DFT results

Crystal; Symmetry; Case; measured; Theory; Remark; net magnetic moment μ [μB/atom]
Cu3MgO4; P-43m; pressure: 16 GPa; -; DFT-LDA; -; 0.00
NiCoB; Ima2; +1.6% (001) biaxial strain; -; GGA-PBEsol; -; 0.14
PdMn3Na2O6; P-1; -; -; r²SCAN; -; 0.91
VO2; I4/m; -; -; LDA+U; -; 0.33
NiV3C3; Cmcm; -; -; GGA-PBE; -; 0.00
VCrO3; R3c; -; -; DFT-LDA; -; 0.20
VWSe4; P21/c; magnetic moments reversed on every other (001) plane; -; r²SCAN+rVV10; -; 0.00
FeBiO3; R3c; +1.5% (0001) biaxial strain; FeBiO3 (perovskite): saturation moment per atom 0.01 μB (in a saturating field, 5 K, weak ferromagnetism of canted antiferromagnet, epitaxial film, SQUID magnetometry); WC; not the ground state; 0.75
CuCo2Ge2; Pmma; -; -; GGA-PBE; -; 0.11
MnCs2S2; Ibam; under uniaxial strain of +2% in the [001] direction; -; GGA-PBEsol; -; 1.00
Co4NbTi; Pmma; -; -; r²SCAN+rVV10; -; 0.86
NiCuF4; Cmmm; -; -; GGA-PBE; doubtful; 0.38
FeCo6Pt7; P4/mmm; -0.5% biaxial strain in the (001) plane; -; GGA-PBE; -; 1.22
Fe4N; Pm-3m; under uniaxial strain of +0.5% in the [001] direction; unstrained Fe4N (Pm-3m): saturation moment per atom 1.8 μB; GGA-PBEsol; doubtful; 1.59
Co2Rh; P-3m1; +2% (0001) biaxial strain; -; PBE+rVV10L; -; 1.15
Ir3Zr3Gd2; P63/mcm; -; -; PBE+U; -; 1.83